First-principles data

Within r2SCAN+D3(BJ), substitutional Si on the Ga site (next to 3 As and 1 Sb) in Ga2AsSb in #156 (1 in every 18 substituted) (remark: doubtful: it includes the strain energy of another functional's geometry) is found to have a substitution energy E_sub of 1.48 eV.

A (001)-oriented slab of Au (thickness ≈ 10 Å) was studied in RPBE, where its theoretical band gap equals 0.00 eV.

Within PBE, substitutional S on the As site in sodium magnesium arsenide (NaMgAs) in #129 (1 in every 8 substituted) is found to have a substitution energy E_sub of -0.17 eV.

A (110)-oriented surface of mercury telluride (HgTe) in #216 (6.9-Å-thick slab) was studied in PBEsol, where its VBM depth below vacuum equals 4.90 eV. As measured, HgTe (F-43m) has an ionisation energy of 5.5 eV (photoelectric threshold).

Within vdW-DF, a free-standing 2D crystal of TaHfSSe3 in #8 (2-layer stack) is found to have a WF of 5.01 eV.

Sn2Si6GeC7 in #44 was studied in PBE, where its ΔH_f equals 0.41 eV atom⁻¹.

Within PBEsol, a (100)-oriented surface of AgLaOS in #129 (8.1-Å-thick slab) is found to have a VBM depth below vacuum of 4.05 eV.

Within PBEsol, GeSi4C5 in #82 is found to have a theoretical width of the largest electronic gap close to E_F of 1.357 eV and a theoretical HOMO-LUMO gap of 1.357 eV.

Substitutional Bi on the Se site in Sn2S3Se in #166 (1 in every 4 substituted) was studied in PBEsol (remark: doubtful), where its net μ_spin per cell equals 0.332 μB and its highest spin moment of any atom equals 0.052 μB.

A (110)-oriented surface of PdSn4 intermetallic in #68 (5.6-Å-thick slab) was studied in PBEsol, where its WF equals 4.42 eV.

Pb substituting for In in Sc3InN4 in I4/mmm (1 in 4) was studied in optB88-vdW, where its theoretical width of the largest electronic gap close to E_F equals 0.251 eV and its theoretical HOMO-LUMO gap equals 0.000 eV.

Pb substituting for Al (site 1 of 3) in In2Al3Sb5 in Cm (1 in 9) was studied in PBE (remark: doubtful), where its substitution energy E_sub equals 0.84 eV.

The (0001) surface of α-quartz GeO2 in P3221 (5.8 Å film) was studied in HSE06@PBE, where its EA equals 5.82 eV.

titanium aluminum nitride (Ti3AlN4) in #215 was studied in r²SCAN, where its DOS near E_F (about ±0.4 eV) equals 0.480 states/eV per atom.

Within HSE06, PbSi3Ge4 in P-43m is found to have a theoretical band gap of 0.36 eV.

Cd substituting for Al in Ga3AlN4 in P3m1 (under +3% of biaxial strain in the (0001) plane, 1 in 4) was studied in PBEsol (remark: doubtful), where its net μ_spin per cell equals 0.938 μB.